Calculated properties

Compound; Space group; System; Functional; Remark; Result
amorphous-phase Ga2O3; -; "O atom (bonded to 3 Ga; 3.69 Å from the defect) at an O vacancy holding one H (charge +1; as H on metal; the missing O was bonded to 3 Ga; nearest metals Ga at 1.9 Å, Ga at 1.9 Å, Ga at 2.2 Å, Ga at 3.2 Å and Ga at 3.4 Å)"; LAK on r2SCAN geometries; "such values missed their lab check; a learned potential made the glass"; C_Q(¹⁷O) 6.39 MHz
antiparallel bilayer of GaSe-type InS on ZrSe2 in AbC CbbC stacking; -; sites lettered from the bottom, anions in capitals, strained to a common lattice; DFT (LDA); not checked against measurements; "energy relative to AbC AccA stacking 72.89 meV per unit cell; interlayer distance between facing atomic planes 3.503 Å; electrostatic potential of the top vacuum region relative to the bottom one 135.6 mV"
amorphous Ga-Zn-O with Ga:Zn = 5:1; -; "Ga atom (neighbours O at 1.79, 1.84, 1.86 and 1.90 Å; nearest metal Ga at 3.00 Å; 4.54 Å from the defect) at an O vacancy holding one H (charge 0; as H on metal; the missing O was bonded to 2 Ga and 1 Zn; nearest metals Ga at 1.6 Å, Ga at 1.9 Å, Zn at 2.3 Å, Ga at 3.0 Å and Ga at 3.3 Å)"; LAK on r2SCAN geometries; "not checked against measurements; a learned potential made the glass; the isotropic part lacks core polarization; this form is never the stable one in HSE06"; "⁶⁹Ga Fermi-contact hyperfine constant 72.8 MHz; ⁶⁹Ga principal HFCC (smallest in magnitude) 69.8 MHz; principal value of A(⁶⁹Ga) with the second-largest magnitude 70.0 MHz; principal ⁶⁹Ga hyperfine coupling constant of largest magnitude 78.6 MHz"
a 2-atom Sb cluster on bare GaAs(110); -; lowest form found, unreacted with the surface; rev-vdW-DF2; the same calculation in r2SCAN+rVV10 missed its lab check; "E_b = [n E_adatom/slab − E_cluster/slab − (n − 1) E_slab]/n 0.39 eV; dissociation energy for loss of one atom as an isolated adatom 0.79 eV; average energy per atom needed to remove all atoms of the cluster from the surface to vacuum as free atoms 2.49 eV"
monoclinic HfO2; -; carbon–tantalum defect pair (CO–TaHf), charge -1, on the O site with 4 Hf at 2.14 to 2.25 Å, atom: Ta with 1 C at 1.96 Å and 6 O at 2.02 to 2.28 Å, part of the defect; HSE06 ΔSCF on r2SCAN geometries; "such values missed their lab check, which had only other elements; the frozen core may make Ta's shifts 10 to 20% too large"; Ta 4f core-level binding energy shift relative to substitutional Ta on the Hf site in charge state +1 -2.25 eV
Cl/Si(100)-(2×1) (1 ML, one Cl per dimer atom); -; "F atom (in F2S, which has no bond to the surface; bonded to S; one of 2 alike) of reacted SF4 (split into F2S (with no bond to the surface) and 2 × F (on Si)), coverage 0.85 per nm²"; r2SCAN+rVV10; other products may be lower; "r(F-S) 1.60 Å; height h above the top non-H atom of the adsorbate-free slab 2.5 Å"
reaction Ti(N(CH3)2)2Cl2* → Ti(CH3NCH2)(N(CH3)2)Cl2* + H* on Si-terminated C54-TiSi2(111) precovered with 5.1 I per nm²; -; 1.36 nm² cell; optB88-vdW//rev-vdW-DF2; "the same calculation in rev-vdW-DF2 missed its lab check on clean surfaces' barriers; it binds differently on the clean surface"; change in apparent activation energy relative to the clean surface, both measured from the gas phase 0.84 eV
aqueous cleavage of the Ge-Si bond of Ge(OH)-Si at a corner of a ten-atom cage cut from silicon and capped with H, as on a (111) face, with Si elsewhere (a cluster model of SiGe) by OH⁻; -; 3 further explicit waters, etchant at 1 mol/L, associative path; r2SCAN-D4/SMD//B3LYP-D4; "this method missed its lab check; no saddle was found, so a constrained structure stands in for it"; G_rel(TS2) at 25 °C (Ge–Si bond rupture, isolated reactants = 0) 77.2 kJ/mol
adsorbate-free RuO2(110); -; ordered monolayer of the carboxylic acid C13H26O2 (R-COOH → RCOO* + H*, R = dodecyl, H* on a surface anion), 2.55 molecules per nm², 1 per cell; r2SCAN+rVV10 on rev-vdW-DF2 geometries; "not checked against measurements; r2SCAN+rVV10's magnetism here may be an artefact; without spin, though the layer may be magnetic"; average reaction energy per adsorbate (uncoated surface and gas as reference, negative = favourable) -3.81 eV
GaP; -; gallium-site platinum (PtGa), charge -2, spin 1/2, about Cs symmetry, nucleus: Pt with 4 P at 2.32 to 2.33 Å, part of the defect and with the most spin; PBEsol on HSE06 geometries; "transition-metal guests' couplings missed their lab check; the orbital term is left out, and may be large"; anisotropic ¹⁹⁵Pt hyperfine coupling constant b (A∥ = a + 2b) 226 MHz
amorphous Ta2O5 with 4.7 OH per nm²; -; etch step *Ta + *OH + HF(g) + H2O(g) → *Ta-F + H2O(g) + H2O(g) (HF turning OH into H2O, with H2O as the proton's relay), at a site with one Ta that starts bonded to O at 1.88, O at 1.89, O at 1.90, O at 1.91 and O at 2.05 Å, 1.27 nm² cell; rev-vdW-DF2//r2SCAN+rVV10; "not checked against measurements; one patch of a glass that a learned potential made; the surface is metastable, as it has a lower form"; "energy of co-adsorption of both molecules prior to reaction (exothermic negative) -1.47 eV; reaction energy from separated reactants to separated products -0.41 eV; overall reaction energy at the best site identified (reactants and products both separated) -0.53 eV; energy change on forming the adsorbed products from the separated reactants -1.87 eV"
bare Al(111) slab; -; "surface Al atom (bonded to 6 Al, and to Cl of the adsorbate; 0.3 Å above the adsorbate-free surface's top heavy atom) beside the adsorbed product of the step AlCl3 → AlCl2* + Cl*, coverage 0.91 per nm²"; r2SCAN+rVV10; the product may have lower forms; "shortest Al–Al bond length 2.80 Å; longest Al–Al bond length 2.88 Å; d(Al–Cl_ads) 2.19 Å"
ZnO; No. 186; wurtzite structure, in tension along [2-1-13], other stresses relaxed; RPBE; -; "true stress σ at a tensile strain of 1% 1.10 GPa; true stress σ at a tensile strain of 2.5% 2.81 GPa; true stress σ at a tensile strain of 5% 5.62 GPa; true stress σ at a tensile strain of 7.5% 8.42 GPa; true stress σ at a tensile strain of 10% 11.1 GPa; true stress σ at a tensile strain of 12.5% 13.4 GPa"
F_i defect in amorphous In-Ga-Zn oxide, cation ratio In:Ga:Zn = 3:1:1; -; -; HISS; "a learned potential made the glass; not checked against measurements; a lower hop is often missed; one hop doesn't show how mobile it is"; σ(E_m,min) over sites, F single hop, q = -1 0.33 eV
loss of one H atom from adsorbed CH3NCH2 to the surface, forming CH3NCH* and H*, on Al-terminated Ni2Al3(10-11); -; -; optB88-vdW//rev-vdW-DF2; not checked against measurements; reaction energy with each species adsorbed separately -0.17 eV
W2C; No. 162; rhenium diffusion via vacancies, on W's site, paired with a vacancy of W; DFT (r2SCAN); this method missed its lab check; E_a for diffusion at constant c_v 2.50 eV